Computed values

Within rev-vdW-DF2, MoS2 (space group P21/m) is found to have a density of states within about 0.4 eV of the Fermi level of 0.326 states/eV per atom.

CuLaSrO4 (space group Cmmm, orthorhombic) (-2.4% biaxial strain in the (001) plane) was studied in r²SCAN+rVV10, where its density of states within about 0.4 eV of the Fermi level equals 0.241 states/eV per atom.

Ni6Ir2GeSi7 (space group Pm, monoclinic) was studied in LAK, where its density of states within about 0.4 eV of the Fermi level equals 0.249 states/eV per atom.

La2BiSb3 (space group Aem2) (-3% biaxial strain in the (001) plane) was studied in DFT-PBEsol (remark: doubtful), where its density of states within about 0.4 eV of the Fermi level equals 0.437 states/eV per atom and its energy relative to the unstrained cell equals 21.23 meV/atom.